Crystal & Symmetry & System & Theory & Remark & Result & lab value \\
\hline
WO3 & Pm-3m & - & LDA (VWN) & - & theoretical maximum gap around the Fermi energy 0.542 eV; theoretical gap between the highest occupied and lowest unoccupied levels 0.542 eV & WO3 (monoclinic, P21/c): band gap 2.8 eV \\
Ta3MoAs4P4 & Cm & Pb substituting for Ta (next to 5 As, 3 P and 3 Ta), 1 in 9 & v2-sregTM & - & density of electronic states g(E) within roughly 0.4 eV on either side of the Fermi level 0.353 states/eV per atom & - \\
CuY2Te & Cmcm & (010) surface, thickness t = 11.2 Å & DFT (r2SCAN) & - & surface energy σ 0.25 J/m^2 & - \\
Al4Pd4Ca3 & I-42m & Pt_Pd, substituted fraction x = 1/12 & DFT (r2SCAN) & - & energy of substitution -0.74 eV & - \\
Al3Ga2N5 & I4/mmm & (110) surface, thickness t = 8.2 Å & optPBE-vdW & - & conduction band minimum below the vacuum level 3.38 eV & - \\
La2S3 & C2/m & - & hybrid DFT (HSE06) & - & theoretical maximum gap around the Fermi energy 2.991 eV; theoretical gap between the highest occupied and lowest unoccupied levels 2.991 eV & La2S3 (phase not stated): band gap 2.7 eV \\
Hf2TiWCrN5 & Imm2 & - & DFT (r2SCAN) & doubtful & average distance between W and its 6 nearest neighbours 2.197 Å & - \\
MoHfGe & Pnma & (100) surface, thickness t = 10.4 Å & SevenNet-0 (machine-learned potential) & - & surface energy σ 2.31 J/m^2 & - \\
Ti2Zr3Hf3N8 & Cm & Vac_Zr[0] (site 2 of 3), 48-atom host supercell, chemical potentials taken from the elemental phases & PET-OMat-S (machine-learned potential) & - & E_f 2.53 eV & - \\
SnY4SbSeS & P2/m & - & r2SCAN+SOC & - & E_f -1.65 eV atom⁻¹ & - \\
LaPtAuAl5 & Imm2 & - & DFT (r2SCAN) & - & E_f -0.79 eV atom⁻¹ & - \\
AuPdRhZr & Pmmm & Vac_Pd[0], 32-atom host supercell, chemical potentials taken from the elemental phases & DFT (r2SCAN) & - & E_f 2.08 eV & - \\
Sr15Ba & P4/mmm & Ba_i[0], supercell of 32 atoms & DFT (r2SCAN) & - & max. displacement of host atoms 1.563 Å & - \\
Bi2O2S & Pnnm & (100) surface, thickness t = 3.8 Å & r2SCAN+rVV10 & - & IP 5.14 eV & - \\
CuSrBaSi2O7 & P21 & - & hybrid DFT (HSE06) & - & shear modulus (VRH average) 44.72 GPa; Young's modulus E in the Hill approximation 115.5 GPa; highest spin moment of any atom 0.784 μB; ΔH_mix relative to Ba2CuSi2O7 (P-421m) and Sr2CuSi2O7 (P-421m) -0.029 meV/atom; isotropic Poisson ratio (VRH) 0.291; longitudinal wave speed cL in a polycrystal 5.920 km s⁻¹ & - \\
Li2HfBr6 & P-31m & sheet, 2 layers & r2SCAN+rVV10 & - & conduction band minimum below the vacuum level 3.84 eV & - \\
SnGaTe & R-3m & - & HSE06+D3(BJ) & - & theoretical energy band gap 0.00 eV & - \\
Y5Bi4Sb & Immm & - & DFT (r2SCAN) & - & density of electronic states g(E) within roughly 0.4 eV on either side of the Fermi level 0.126 states/eV per atom & - \\
SnSi6C2Ge5 & P1 & Vac_Si[0] (site 2 of 6), 28-atom host supercell, chemical potentials taken from the elemental phases & DFT (r2SCAN) & doubtful: a label or description may not fit the structure that was computed & E_f 1.23 eV & - \\
SrCaAg2As2 & P-3m1 & - & DFT (r2SCAN) & - & cell parameter a 4.499 Å; c-axis lattice parameter 8.063 Å & - \\
CoCuSnBi & P3m1 & (11-20) surface, 8.1 Å film & r2SCAN+rVV10 & - & surface energy σ 1.27 J/m^2 & - \\
InSnSe3 & P-31m & sheet, 2 layers & HSE06+D3 & - & cleavage energy Ecl 0.19 J/m^2 & - \\
ZrPbO3 & P21/c & (001) surface, thickness t = 11.3 Å & DFT (PBEsol) & - & conduction band minimum below the vacuum level 2.65 eV & - \\
Ga6As5Sb & Pm & In_Ga (site 2 of 6), substituted fraction x = 1/24 & SevenNet-l3i5 (machine-learned potential) & - & energy of substitution 0.22 eV & - \\